First-principles data

crystal & system & method & remark & result \\
\hline
CCCCHO(ads) → CCCCO(ads) + H(ads) on the Mo(110) surface & - & harmonic transition-state theory on RPBE//rev-vdW-DF2 & - & log10(k1/s⁻¹), forward step, T = 200 °C 2.6; log10(k1/s⁻¹), forward step, T = 300 °C 4.6; log10(k1/s⁻¹), forward step, T = 400 °C 5.9; log10(k_rev/s⁻¹) at 300 °C, per site at unit coverages 5.1 \\
reaction CH2CHCO* + O* → CHCHCO* + OH* on the Rh(111) surface & - & harmonic transition-state theory on rev-vdW-DF2 & this method missed its lab check on barriers & log10 k_fwd (s⁻¹ per site, unit coverages) at 200 °C -0.7; log10 k_fwd (s⁻¹ per site, unit coverages) at 300 °C 1.8; log10 k_fwd (s⁻¹ per site, unit coverages) at 400 °C 3.5; log10(k_rev/s⁻¹) at 300 °C, per site at unit coverages 3.4 \\
reaction RuO(dmpd)* → Ru(dmpd)* + O* on Ru(10-15) & dmpd: 2,4-dimethylpentadienyl & harmonic transition-state theory on r2SCAN+rVV10//rev-vdW-DF2 & the same calculation in rev-vdW-DF2 missed its lab check on barriers; the barrier may be too low, as DFT didn't follow the whole path & log10(k1/s⁻¹), forward step, T = 200 °C 8.5; log10(k1/s⁻¹), forward step, T = 300 °C 9.3; log10(k1/s⁻¹), forward step, T = 400 °C 9.8; log10(k_rev/s⁻¹) at 300 °C, per site at unit coverages 3.6 \\
splitting of adsorbed Ta(CH3O)2(NH) into adsorbed Ta(CH3O)2N and one hydrogen adatom on the nitrogen-terminated (10-11) plane of epsilon-phase TaN & - & harmonic transition-state theory on optB88-vdW//rev-vdW-DF2 & the same calculation in rev-vdW-DF2 missed its lab check on barriers & log10(k1/s⁻¹), forward step, T = 200 °C 3.3; log10(k1/s⁻¹), forward step, T = 300 °C 5.0; log10(k1/s⁻¹), forward step, T = 400 °C 6.2; log10(k_rev/s⁻¹) at 300 °C, per site at unit coverages -2.0 \\